1. Gd2Ti2O7 (Fd-3m), (110) surface, ending in half a plane of GdTi over 2 O, from the bulk band edges: r2SCAN meta-GGA E_vac − E_VBM 6.14 eV
2. HgGa2Se2(0001) surface (R-3m, No. 166), outermost layer a half-occupied layer of Hg, subsurface Se, from the bulk band edges: r²SCAN+rVV10 E_vac − E_VBM 5.56 eV
3. Ba5P4(010) surface (Pnma, No. 62), outermost layer P, subsurface 2 Ba, from the bulk band edges: HSE06 hybrid DFT E_vac − E_VBM 4.36 eV
4. BaSn2S5(010) surface (Pccn, No. 56), outermost layer a half-occupied layer of BaS, subsurface S, from the bulk band edges: HSE06 hybrid DFT E_vac − E_VBM 5.82 eV
5. silver fluoride(10-11) surface (P6_3/mmc, No. 194), outermost layer a half-occupied layer of F, subsurface Ag, from the bulk band edges: r2SCAN meta-GGA E_vac − E_VBM 6.32 eV
6. Ba2AlS4(100) surface (P-1, No. 2), outermost layer S, subsurface AlS, from the bulk band edges: r²SCAN+rVV10 E_vac − E_VBM 5.18 eV
7. triclinic silver dimolybdate(1-11) surface, outermost layer O, subsurface Ag, from the bulk band edges: HSE06 hybrid DFT E_vac − E_VBM 6.95 eV
8. SrAg2GeF8(101) surface (P2/m, No. 10), outermost layer F, subsurface F, from the bulk band edges: HSE06 hybrid DFT E_vac − E_VBM 7.47 eV